DFT results

lead tetragermanate (C2, no. 5) | r2SCAN meta-GGA | elastic constant (C11) 174 GPa | elastic constant (C12) 75.1 GPa | elastic constant (C13) 90.0 GPa | elastic constant (C22) 183 GPa | elastic constant (C23) 82.3 GPa | elastic constant (C33) 236 GPa
Y2CoPdO6 (P21/c, no. 14) | r2SCAN+U | elastic constant (C11) 254 GPa | elastic constant (C12) 155 GPa | elastic constant (C13) 123 GPa | elastic constant (C22) 308 GPa | elastic constant (C23) 158 GPa | elastic constant (C33) 246 GPa
ScPt7Ge2 (I4/mmm) | r2SCAN meta-GGA | elastic constant (C11) 289 GPa | elastic constant (C12) 179 GPa | elastic constant (C13) 163 GPa | elastic constant (C33) 273 GPa | elastic constant (C44) 64.2 GPa | elastic constant (C66) 112 GPa
MnFe6Co5 (Cmmm) | r2SCAN meta-GGA | elastic constant (C11) 333 GPa | elastic constant (C12) 65.4 GPa | elastic constant (C13) 134 GPa | elastic constant (C22) 346 GPa | elastic constant (C23) 136 GPa | elastic constant (C33) 271 GPa